Simulation summary

gas-phase dissociative electron attachment e⁻ + n-C6H14 → CH3CH2CHCH2CH2CH3⁻ + H, parent molecule: hexane
functional: CCSD(T)//ωB97X-D3(BJ)
remark: not checked against measurements
thermodynamic threshold (T = 0 K): 4.15 eV

the gas-phase ion-pair formation e⁻ + ZrCl3(NSi2H6) → ZrCl2(NSi2H6)⁺ (rearranged) + Cl⁻ + e⁻
functional: r2SCAN-D4//ωB97X-D3(BJ)
remark: not checked against measurements
thermodynamic threshold (T = 0 K): 7.86 eV

Br⁻ production by DEA to gas-phase ZrCl2Br with ZrCl2 as the neutral fragment
functional: CCSD(T)//ωB97X-D3(BJ)
remark: not checked against measurements
thermodynamic threshold (T = 0 K): 1.34 eV

gas-phase dissociative ionization e⁻ + TiCp(NH2)2 → Ti(NH2)2 + Cp⁺ + 2 e⁻
functional: ωB97M-V//ωB97X-D3(BJ)
remark: not checked against measurements
thermodynamic threshold (T = 0 K): 12.53 eV

gas-phase dissociative attachment (e + TiF2(NH2) → NH2⁻ + TiF2)
functional: CCSD(T)//ωB97X-D3(BJ)
remark: not checked against measurements
thermodynamic threshold (T = 0 K): 3.53 eV

the gas-phase ion-pair formation e⁻ + MnCp(OH) → MnCp⁺ + OH⁻ + e⁻
functional: B2GP-PLYP-D3(BJ)//ωB97X-D3(BJ)
remark: not checked against measurements
thermodynamic threshold (T = 0 K): 9.15 eV

Cl⁻ production by DEA to gas-phase SbCl2(NCO) with SbCl(NCO) as the neutral fragment
functional: B2GP-PLYP-D3(BJ)//ωB97X-D3(BJ)
remark: not checked against measurements
thermodynamic threshold (T = 0 K): -0.16 eV

gas-phase ion-pair formation e⁻ + ZnEt(NEt2) → Zn(NEt2)⁻ + C2H5⁺ + e⁻
functional: PBE0-D3(BJ)//ωB97X-D3(BJ)
remark: not checked against measurements
thermodynamic threshold (T = 0 K): 9.80 eV

dissociative electron ionisation of an isolated Co(CO)2(NO)(NH3) molecule into Co(CO)2(NO)⁺, neutral NH3 and 2 outgoing electrons
functional: r2SCAN-D4//ωB97X-D3(BJ)
remark: not checked against measurements
thermodynamic threshold (T = 0 K): 9.21 eV

gas-phase dissociative electron capture by Pt(O2CH)2 to give O2CH and the rearranged Pt(O2CH)⁻ anion
functional: ωB97M-V//ωB97X-D3(BJ)
remark: not checked against measurements
thermodynamic threshold (T = 0 K): 2.56 eV

the gas-phase dissociative ionization e⁻ + TeHEt → TeEt + H⁺ + 2 e⁻
functional: CCSD(T)//ωB97X-D3(BJ)
remark: not checked against measurements
thermodynamic threshold (T = 0 K): 16.31 eV

gas-phase electron-impact dissociative ionization GeI + e⁻ → I⁺ + Ge + 2e⁻
functional: r2SCAN-D4//ωB97X-D3(BJ)
remark: not checked against measurements; an atom's spin-orbit lowering may be too small
thermodynamic threshold (T = 0 K): 13.40 eV

the gas-phase dissociative ionization e⁻ + AsH(NMe2) → As(NMe2)⁺ + H + 2 e⁻
functional: B2GP-PLYP-D3(BJ)//ωB97X-D3(BJ)
remark: not checked against measurements; spin-contaminated
thermodynamic threshold (T = 0 K): 9.68 eV

gas-phase dissociative electron attachment e⁻ + SiCl3(StBu) → SiCl3⁻ + StBu
functional: PBE0-D3(BJ)//ωB97X-D3(BJ)
remark: not checked against measurements
thermodynamic threshold (T = 0 K): 0.84 eV

the gas-phase dissociative ionization e⁻ + BF3(PMe3) → BF2(PMe3)⁺ + F + 2 e⁻
functional: r2SCAN-D4//ωB97X-D3(BJ)
remark: not checked against measurements
thermodynamic threshold (T = 0 K): 11.75 eV

gas-phase ion-pair formation e⁻ + HfCp(NMe2)2 → HfCp(NMe2)⁺ (rearranged) + NMe2⁻ + e⁻
functional: ωB97M-V//ωB97X-D3(BJ)
remark: not checked against measurements
thermodynamic threshold (T = 0 K): 8.95 eV